First-principles data

compound & space group & case & method & E_vac − EF [eV] \\
\hline
Nb3Rh11Cu4 & Cmmm & (191) surface & DFT-r2SCAN & 4.83 \\
ordered Zr₀.₂Ti₀.₈N & I4/m, no. 87 & (001) face & DFT-PBEsol & 2.77 \\
Zr₃Nb₂Ga₃B & P6₃/mcm, no. 193 & (11-20) face & DFT-r2SCAN & 4.25 \\
Co₅BeGa₄ & P4/mmm, no. 123 & (110) face & DFT-r2SCAN & 4.92 \\
RhSn & P6/mmm & (0001) surface & DFT-r2SCAN & 4.49 \\
NiCu₂Ag₃Al₂ & P4/nmm, no. 129 & (001) face, no spin & DFT-r2SCAN & 4.23 \\
Ti₅C₄N & I4/m, no. 87 & (001) face & DFT-r2SCAN & 3.97 \\
Zr2WRe3 & R-3m & (20-25) surface & DFT-r2SCAN & 3.76 \\
Ac₃AlN & Pm-3m, no. 221 & (211) face & DFT-r2SCAN & 2.63 \\
La₃GaN & Imma, no. 74 & (100) face & DFT-r2SCAN & 2.29 \\
Mg₃Pt₃Au₂B & P-62m, no. 189 & (10-10) face & DFT-r2SCAN & 4.47 \\
MgHf4N5 & I4/m & (001) surface & DFT-r2SCAN & 1.84 \\
ScTiPd₂ & Fm-3m, no. 225 & (110) face & DFT-r2SCAN & 3.68 \\
KZr3C2S2 & R-3m & (0001) surface & DFT-r2SCAN & 2.08 \\
ordered TiGe₁.₅Si₀.₅ & Pmma, no. 51 & (112) face & DFT-r2SCAN & 4.41 \\
Ti₅Nb₃SnO & C222₁, no. 20 & (031) face & DFT-PBEsol & 3.58 \\
Sc4Bi2O & I4/mmm & (001) surface & DFT-r2SCAN & 2.89 \\
Ni₂Ga₂Ge & P6₃/mmc, no. 194 & (11-22) face, no spin & DFT-r2SCAN & 4.48 \\
MnGa₂ & P-1, no. 2 & (101) face & DFT-r2SCAN & 4.30 \\
WSi₂P₂ & P6₃/mmc, no. 194 & (10-11) face & DFT-r2SCAN & 4.82 \\
Hf₄TaN₄H & I4/m, no. 87 & (101) face & DFT-PBEsol & 3.44 \\
Pd₂Pt₃Al₂ & Ibam, no. 72 & (112) face & DFT-r2SCAN & 5.00 \\
Mg8Rh5 & Fd-3m & (110) surface & DFT-r2SCAN & 3.54 \\
Ta₂WAu₂ & I4/mmm, no. 139 & (107) face & r2SCAN+rVV10 & 4.82 \\